Crystal & Space group & Theory & Result \\
\hline
(HCl)$_{2}$(Cl$_{2}$) & Cm & r2SCAN+rVV10 & volume 22 Å³ per atom \\
Y$_{3}$Mg$_{3}$Ni$_{2}$ & C2/m & r2SCAN & mean Bader basin volume (Y) 20.9 Å³; mean Bader basin volume (Mg) 21.4 Å³; mean Bader basin volume (Ni) 28.2 Å³ \\